Calculated properties

BaPt2 in P6/mmm, no. 191 was studied in DFT (r2SCAN), where its spectral bandwidth of optical hyperbolicity equals 0.00 eV, its C*_ab equals 2, its CIE 1976 lightness (L*) equals 74, its color coordinate a* equals 1, its CIELAB b* equals -2 and its minimum ħω_p over polarizations equals 1.15 eV.
Within DFT (r2SCAN), L12 Pd3Sn is found to have a spectral bandwidth of optical hyperbolicity of 0.00 eV, a C*_ab of 4, a CIE 1976 lightness (L*) of 86, a color coordinate a* of 0.00, a CIELAB b* of 4 and a minimum ħω_p over polarizations of 2.17 eV.
Within DFT (r2SCAN), BaPtIn2 in Cmcm, no. 63 is found to have a spectral bandwidth of optical hyperbolicity of 0.00 eV, a C*_ab of 3, a CIE 1976 lightness (L*) of 77, a color coordinate a* of 2, a CIELAB b* of 2 and a minimum ħω_p over polarizations of 3.47 eV.
Within r2SCAN+rVV10, Ca3O2 in P-3m1, no. 164 is found to have a spectral bandwidth of optical hyperbolicity of 0.16 eV, a C*_ab of 27, a CIE 1976 lightness (L*) of 48, a color coordinate a* of 22, a CIELAB b* of 15 and a solar absorption efficiency of a flat surface of 68 %.
CaLu2Pd3 in P4/mmm, no. 123 was studied in DFT (r2SCAN), where its spectral bandwidth of optical hyperbolicity equals 0.00 eV, its C*_ab equals 21, its CIE 1976 lightness (L*) equals 81, its color coordinate a* equals 5, its CIELAB b* equals 20 and its minimum ħω_p over polarizations equals 5.73 eV.
Within r2SCAN+rVV10, BaGe in Cmcm is found to have a spectral bandwidth of optical hyperbolicity of 0.00 eV, a C*_ab of 3, a CIE 1976 lightness (L*) of 70, a color coordinate a* of 1, a CIELAB b* of -3 and a minimum ħω_p over polarizations of 0.96 eV.
Within DFT (r2SCAN), HfNbB4 in P6/mmm, no. 191 is found to have a spectral bandwidth of optical hyperbolicity of 0.00 eV, a C*_ab of 12, a CIE 1976 lightness (L*) of 78, a color coordinate a* of 5, a CIELAB b* of 11 and a minimum ħω_p over polarizations of 6.64 eV.
Within DFT (r2SCAN), SrY3Bi4 in Pm-3m, no. 221 is found to have a spectral bandwidth of optical hyperbolicity of 0.00 eV, a C*_ab of 6, a CIE 1976 lightness (L*) of 64, a color coordinate a* of 3, a CIELAB b* of -6 and a minimum ħω_p over polarizations of 2.78 eV.
Within r2SCAN+rVV10, Y4HgTe3 in Cmmm is found to have a spectral bandwidth of optical hyperbolicity of 0.00 eV, a C*_ab of 6, a CIE 1976 lightness (L*) of 64, a color coordinate a* of 4, a CIELAB b* of 5 and a minimum ħω_p over polarizations of 2.35 eV.
Within r2SCAN+rVV10, NaAcSb2Te in P4/nmm, no. 129 is found to have a spectral bandwidth of optical hyperbolicity of 1.44 eV, a C*_ab of 25, a CIE 1976 lightness (L*) of 74, a color coordinate a* of 0.00, a CIELAB b* of 25 and a minimum ħω_p over polarizations of 0.93 eV.
Within DFT (r2SCAN), NbFeB in P-62m, no. 189 is found to have a spectral bandwidth of optical hyperbolicity of 0.00 eV, a C*_ab of 1, a CIE 1976 lightness (L*) of 78, a color coordinate a* of 0.00, a CIELAB b* of -1 and a minimum ħω_p over polarizations of 1.76 eV.
Within DFT (r2SCAN), Mg4AuHg in Pmc21 is found to have a spectral bandwidth of optical hyperbolicity of 0.00 eV, a C*_ab of 1, a CIE 1976 lightness (L*) of 90, a color coordinate a* of 0.00, a CIELAB b* of 1 and a minimum ħω_p over polarizations of 5.57 eV.
Within r2SCAN+rVV10, CsZr2Te6 in Immm, no. 71 is found to have a spectral bandwidth of optical hyperbolicity of 1.12 eV, a C*_ab of 5, a CIE 1976 lightness (L*) of 63, a color coordinate a* of 4, a CIELAB b* of -4 and a minimum ħω_p over polarizations of 0.37 eV.
Within DFT (r2SCAN), Ti2Mo3S10 in P3m1, no. 156 is found to have a spectral bandwidth of optical hyperbolicity of 0.01 eV, a C*_ab of 11, a CIE 1976 lightness (L*) of 65, a color coordinate a* of 1, a CIELAB b* of -11 and a solar absorption efficiency of a flat surface of 63 %.
ZrGeTe in P4/nmm, no. 129 was studied in r2SCAN+D4, where its spectral bandwidth of optical hyperbolicity equals 0.18 eV, its C*_ab equals 3, its CIE 1976 lightness (L*) equals 70, its color coordinate a* equals -2, its CIELAB b* equals -3 and its minimum ħω_p over polarizations equals 1.32 eV.
Ba2Zn3I in R-3m, no. 166 was studied in r2SCAN+rVV10, where its spectral bandwidth of optical hyperbolicity equals 0.46 eV, its C*_ab equals 13, its CIE 1976 lightness (L*) equals 72, its color coordinate a* equals 6, its CIELAB b* equals 12 and its minimum ħω_p over polarizations equals 1.55 eV.
LiMg2Zn3 in P63/mmc was studied in DFT (r2SCAN), where its spectral bandwidth of optical hyperbolicity equals 0.00 eV, its C*_ab equals 1, its CIE 1976 lightness (L*) equals 91, its color coordinate a* equals 0.00, its CIELAB b* equals -1 and its minimum ħω_p over polarizations equals 6.17 eV.
Within r2SCAN+rVV10, BiSnTe in P4/nmm, no. 129 is found to have a spectral bandwidth of optical hyperbolicity of 0.00 eV, a C*_ab of 2, a CIE 1976 lightness (L*) of 91, a color coordinate a* of 1, a CIELAB b* of -1 and a minimum ħω_p over polarizations of 5.26 eV.
Within DFT (r2SCAN), LuMgPd2 in P4/mmm is found to have a spectral bandwidth of optical hyperbolicity of 0.00 eV, a C*_ab of 13, a CIE 1976 lightness (L*) of 80, a color coordinate a* of 6, a CIELAB b* of 11 and a minimum ħω_p over polarizations of 4.42 eV.
Within r2SCAN+D4, ZrTe2Se in P21/m, no. 11 is found to have a spectral bandwidth of optical hyperbolicity of 0.00 eV, a C*_ab of 3, a CIE 1976 lightness (L*) of 72, a color coordinate a* of 0.00, a CIELAB b* of 3 and a localized surface plasmon resonance quality factor −ε_1/ε_2 at 633 nm of 0.00.
Within r2SCAN+rVV10, Hg2O in P-3m1, no. 164 is found to have a spectral bandwidth of optical hyperbolicity of 0.00 eV, a C*_ab of 6, a CIE 1976 lightness (L*) of 71, a color coordinate a* of 0.00, a CIELAB b* of -6 and a minimum ħω_p over polarizations of 3.53 eV.
ThAsSe in I4/mmm, no. 139 was studied in r2SCAN+rVV10, where its spectral bandwidth of optical hyperbolicity equals 0.55 eV, its C*_ab equals 8, its CIE 1976 lightness (L*) equals 64, its color coordinate a* equals 7, its CIELAB b* equals 3 and its minimum ħω_p over polarizations equals 1.20 eV.
CaSn2Sb2Te in P4/nmm, no. 129 was studied in DFT (r2SCAN), where its spectral bandwidth of optical hyperbolicity equals 0.12 eV, its C*_ab equals 1, its CIE 1976 lightness (L*) equals 89, its color coordinate a* equals 0.00, its CIELAB b* equals -1 and its minimum ħω_p over polarizations equals 0.08 eV.
Within DFT (r2SCAN), β-USi2 in P6/mmm is found to have a spectral bandwidth of optical hyperbolicity of 0.00 eV, a C*_ab of 3, a CIE 1976 lightness (L*) of 78, a color coordinate a* of 1, a CIELAB b* of 3 and a minimum ħω_p over polarizations of 2.70 eV.
Within DFT (r2SCAN), modified-fluorite RuO2 is found to have a spectral bandwidth of optical hyperbolicity of 0.00 eV, a C*_ab of 34, a CIE 1976 lightness (L*) of 70, a color coordinate a* of 9, a CIELAB b* of 33 and a minimum ħω_p over polarizations of 2.54 eV.
NbP in I41md, no. 109 was studied in DFT (r2SCAN), where its spectral bandwidth of optical hyperbolicity equals 0.00 eV, its C*_ab equals 4, its CIE 1976 lightness (L*) equals 76, its color coordinate a* equals 1, its CIELAB b* equals 4 and its solar absorption efficiency of a flat surface equals 49 %.
Nb6PtCu in Pm-3, no. 200 was studied in DFT (r2SCAN), where its spectral bandwidth of optical hyperbolicity equals 0.00 eV, its C*_ab equals 3, its CIE 1976 lightness (L*) equals 84, its color coordinate a* equals 2, its CIELAB b* equals -3 and its minimum ħω_p over polarizations equals 3.50 eV.
Within r2SCAN+rVV10, BaCu4As2 in R-3m, no. 166 is found to have a spectral bandwidth of optical hyperbolicity of 0.00 eV, a C*_ab of 5, a CIE 1976 lightness (L*) of 74, a color coordinate a* of 1, a CIELAB b* of 4 and a minimum ħω_p over polarizations of 2.76 eV.
Within DFT (r2SCAN), SrCaPb in P63/mmc, no. 194 is found to have a spectral bandwidth of optical hyperbolicity of 0.00 eV, a C*_ab of 6, a CIE 1976 lightness (L*) of 80, a color coordinate a* of -6, a CIELAB b* of 3 and a solar absorption efficiency of a flat surface of 52 %.
ScTiNCl2 in P3m1, no. 156 was studied in r2SCAN+rVV10, where its spectral bandwidth of optical hyperbolicity equals 0.84 eV, its C*_ab equals 10, its CIE 1976 lightness (L*) equals 59, its color coordinate a* equals 10, its CIELAB b* equals 1 and its minimum ħω_p over polarizations equals 0.07 eV.
Within DFT (r2SCAN), MgIn2Sn2 in C2/m, no. 12 is found to have a spectral bandwidth of optical hyperbolicity of 0.00 eV, a C*_ab of 1, a CIE 1976 lightness (L*) of 94, a color coordinate a* of 0.00, a CIELAB b* of -1 and a minimum ħω_p over polarizations of 7.52 eV.
Within DFT (r2SCAN), YAu8 in I4/mmm is found to have a spectral bandwidth of optical hyperbolicity of 0.00 eV, a C*_ab of 26, a CIE 1976 lightness (L*) of 86, a color coordinate a* of -1, a CIELAB b* of 26 and a minimum ħω_p over polarizations of 4.69 eV.